First-principles data

Calculations on C11b Zr2Pd with r²SCAN yield a net magnetic moment of 0.00 μB/atom.